First-principles data

Zr4Ba4RbN8F (space group P4/nmm)
functional: HSE
computed energy band gap: 2.08 eV

ammonium fluoride (space group P63mc), element: N
functional: the Bethe-Salpeter equation for an X-ray absorption spectrum (on r2SCAN's bands)
X-ray absorption cross section at the first maximum of the nitrogen K edge from the Bethe–Salpeter equation: 5.75 Mb